Simulation summary

PBEsol ΔSCF on r2SCAN+rVV10 geometries run on bare (0001)-oriented cobalt surface, surface Co atom (bonded to 9 Co, and to B and Cl of the adsorbate; 0.1 Å above the adsorbate-free surface's top heavy atom; one of 3 alike) beside the adsorbed product of the step BCl3 → BCl2* + Cl*, adsorbed at an areal density of 1.19/nm² (remark: its lab check passed, but had no case like this; its calibration, in a metal, may not carry over; the product may have lower forms; about the mean of a spin-split line) finished: Co 2p3/2 core-level binding energy relative to EF (calibrated against one experimental peak) = 778.27 eV